Computed values

Within DFT-HSE06, a pair made of C at an interstitial site and substitutional Ge in diamond cubic Si is found to have a transition level above valence band (+1/0) of 0.33 eV, a transition level below conduction band (+1/0) of 0.82 eV, a transition level above valence band (0/-1) of 1.02 eV and a transition level below conduction band (0/-1) of 0.12 eV. Within DFT-r2SCAN, the O–vacancy pair moving on the N sublattice in wurtzite AlN (P63mc, no. 186) (q=+2) (remark: The guest and the vacancy have formal charges of one sign, so they may repel, and be kept together only by the definition) is found to have a migration barrier (within the (0 0 1) plane) of 4.55 eV, a top of the highest hop in which the guest moves of 4.35 eV and a upper bound on the migration barrier (in all three dimensions) of 4.93 eV.